Calculated properties

r²SCAN+SOC gives a neutral Al vacancy in Ru2PtCuAl2 (Cmmm) (24-atom cell, from the pure elements) (remark: doubtful: it includes the strain energy of another functional's geometry) a formation energy E_f of 4.2 eV.
PBEsol gives trigonal RaGaAs (P3m1) a mean atomic volume of 29 Å³ per atom.
HSE06 gives S substituting for Te in Y6RhTe2 (P31m) (1 in 6) a ΔE_sub of 0.1 eV.
TM predicts that monoclinic Mg₂MoWSe₈ (P2) has a density of states N(E) averaged over approximately EF ± 0.4 eV of 0.347 states/eV per atom.
TM predicts that trigonal Ta₂MoAl₈Ni (P3m1) has a density of states N(E) averaged over approximately EF ± 0.4 eV of 0.326 states/eV per atom.
r2SCAN gives tetragonal HfAlC₂ (P4/mmm) a unit cell dimension a of 3.200 angstrom and a c-axis lattice parameter of 4.462 angstrom.
r2SCAN predicts that the (100) facet of orthorhombic Mg₃SSe₂ (Immm) (5.7 Å thin film) has an ionization potential (IP) of 4.8 eV.
HSE06 predicts that monoclinic In₈AlGaP₆Sb₄ (C2) has an alloy formation enthalpy from the Imm2 parent compounds In₄GaP₃Sb₂ and In₄AlP₃Sb₂ of 0.232 meV per atom.
HSE06 predicts that the (101̄0) facet of trigonal Zn₃S₂Se (P31m) (17.3 Å thin film) has a mean nearest-neighbour distance of 2.342 angstrom, a distance between the top and bottom atomic planes of the slab of 16.10 angstrom and a shortest nearest-neighbor distance of 2.258 angstrom.
PBEsol gives the (110) surface of Ca5Pd4Au (P4/mmm) (9.9 Å film) an electron work function of 3.0 eV.
In the lab, HFeSO5 (Pnma) shows an ordered moment of 4.55 μB (for Fe, 4.2 K, neutron powder diffraction). r²SCAN+rVV10 predicts that tavorite-type HFeSO5 (C2/c) (remark: not the ground state) has a maximum site-projected spin moment of 4.122 μ_B.
HSE06 gives P substituting for O (site 3 of 4) in Be2La2O5 (C2/c) (1 in 20) a computed largest Eg near the Fermi energy of 2.179 eV, a computed electronic gap between occupied and empty levels of 1.733 eV, a total magnetic moment per cell of 1 μ_B and a maximum site-projected spin moment of 0.356 μ_B.
r2SCAN predicts that the (001) surface of Nb2WMo8 (C2/m) (6.8 Å film) has a mean nearest-neighbour distance of 2.598 angstrom, a distance between the top and bottom atomic planes of the slab of 5.747 angstrom and a shortest nearest-neighbor distance of 2.524 angstrom.
r2SCAN predicts that the (100) facet of orthorhombic BaNi₂Si (Pmmn) (4.0 Å thin film) has an electron work function of 2.7 eV.
r2SCAN gives rhombohedral SrCrF₆ (R3̄m) a magnetic moment per atom of 0.2 Bohr magnetons per atom.
PBEsol gives hexagonal CaCuAs (P6̄m2) a density of states N(E) averaged over approximately EF ± 0.2 eV of 0.284 states/eV per atom, a mean carrier speed at the Fermi energy of 4.233 10⁵ m/s, a Voigt–Reuss–Hill shear modulus of 42.85 GPa, an aggregate Young's modulus Y (VRH) of 107.2 GPa, an elastic constant C11 of 167.9 GPa and an elastic constant C12 of 64.41 GPa.
HSE06 predicts that hexagonal BaPt₃Cu₂ (P6/mmm) has a density of states N(E) averaged over approximately EF ± 0.4 eV of 0.248 states/eV per atom.
PET-OMat-S (machine-learned potential) gives orthorhombic Fe₂Ni₃Al₃ (Amm2) a mean atomic volume of 12 Å³ per atom.
r²SCAN+SOC gives tetragonal TaNb₄Mo₅ (P4/mmm) a density of states N(E) averaged over approximately EF ± 0.2 eV of 0.622 states/eV per atom.
LDA gives the (101) surface of CaPd4Sn2 (I4/mcm) (11.6 Å film) an electron work function of 4.2 eV.
HSE06 gives neutral Vac_Y in rhombohedral Y₃AlO₆ (R3̄) (40 atoms/cell) a computed largest Eg near the Fermi energy of 3.933 eV, a computed electronic gap between occupied and empty levels of 1.244 eV, a total magnetic moment per cell of 3 μ_B and a maximum site-projected spin moment of 0.619 μ_B.
HSE06 predicts that the (010) facet of monoclinic Ag₂Cu₃In (Cm) (7.6 Å thin film) has a computed energy gap of 0.0 eV.
r²SCAN+rVV10 gives Mn_Cu in monoclinic Hf₃Cu₂Al₇ (C2/m) (1 out of 6) a ΔE_sub of 0.4 eV.
PBEsol gives a (001) film of Ce2S3 (about 8 Å thick, with Se for the outermost S) a computed energy gap of 0.0 eV.